First-principles data

bcc V was studied in DFT-r2SCAN, where its formation energy equals 0.00 eV/atom.